Co₂HfSi₂ (space group I4/mmm, #139), substitutional In impurity at the Si site, substituted fraction x = 1/10 by BLYP (remark: doubtful: it includes the strain energy of another functional's geometry) => substitution energy 2.9 eV